DFT results

Crystal  Case  Method  Remark  Result
amorphous SiO$_{2}$ surface carrying 4.1 × 10¹⁴ OH/cm²  band of the Si-O stretch of OH bonded to Si (3 modes per cell) at the reacting site before the step O-H* + O-Hf(OH)3* → (O)2Hf(OH)2* + H2O (earlier: HfCl4 binds at O-H and loses Cl as HCl, then H2O replaces the grafted group's Cl with OH, releasing HCl (three times)), 1.5 nm² cell  r2SCAN+rVV10  not checked against measurements; one small patch, and a learned potential made the glass  infrared intensity (per cell, field normal to the surface) 78 km/mol
otherwise H-covered Si(001)-2×1  band of the antisymmetric Ge-H stretch of GeH3 bonded to Ge (2 modes per cell) at the reacting site after the step Ge2H6(g) → Ge2H5* + H* (at the two atoms of one dimer (bare Ge and bare Ge)), 2.4 nm² cell  r2SCAN+rVV10  not checked against measurements; the product may have lower forms  infrared intensity (per cell, field normal to the surface) 85 km/mol
hydroxylated monoclinic HfO$_{2}$(001) slab carrying 7.6 bridging OH groups per square nanometer  band of the antisymmetric Hf-O stretch of O bonded to two Hf and Mo (mixed with the antisymmetric Mo-O stretch of O bonded to two Hf and Mo; the higher in wavenumber of 2 such; one mode per cell) at the reacting site after the step O-H* + O-MoO2Cl* → (O)2MoO2* + HCl (earlier: MoO2Cl2 binds at O-H and loses Cl as HCl), 1.1 nm² cell  PBEsol  not checked against measurements; the product may have lower forms; rough, from few k-points  infrared intensity (per cell, summed over both in-plane directions) 240 km/mol
amorphous InGaZnO$_{4}$ surface carrying 6.9 × 10¹⁴ OH/cm²  band of the O-H stretch of hydrogen-bonded OH bonded to Ga and In (one mode per cell) at the reacting site after the step O-AlCl2* + H2O → O-AlCl(OH)* + HCl (earlier: AlCl3 monomer binds at O-H and loses Cl as HCl), 1.2 nm² cell  PBEsol  not checked against measurements; one small patch, and a learned potential made the glass; the product may have lower forms  infrared intensity (per cell, field normal to the surface) 16 km/mol